Simulation summary

Compound & Symmetry & Theory & Bulk modulus [GPa] \\
\hline
trigonal YZrBe2Si2 & P-3m1 & r2SCAN & 118 \\